{"formula": "non-crystalline SiO2 with 4.1 surface OH groups per square nanometer", "case": "reaction [CHO2]* + Mo(CO)6 → [CHO2]Mo(CO)5* + CO at a full inhibitor layer of HCOOH (bound by HCOOH + OH* → CHO2* + H2O; 4.1 per nm²), supercell area of 1.45 nm²", "xc": "ωB97M-V//r²SCAN+rVV10", "remark": "not checked against measurements; from a constrained structure, not a true saddle; one patch of a glass that a learned potential made; the slab has a lower form", "energy of the transition state with respect to the separated reactants [eV]": 0.77, "activation energy from the adsorbed state [eV]": 1.35}